compound, symmetry, system, functional, remark, result
ZnMg3Te4, "P-43m, No. 215", +4.5% biaxial strain parallel to (111), r²SCAN, -, computed lowest direct bandgap 1.940 eV
B4P2AsSb, "P3m1, No. 156", -, SCAN, -, computed lowest direct bandgap 1.291 eV
PtPdCaGe2, "I-4m2, No. 119", -, PBEsol, -, a-axis length 4.263 Å; lattice constant c 10.15 Å; ρ 8.764 g/cm³; average nearest-neighbor distance 2.645 Å
NiVSi, "P63/mmc, No. 194", -, PBEsol, without LO-TO splitting, ω_max(Γ) 410 1/cm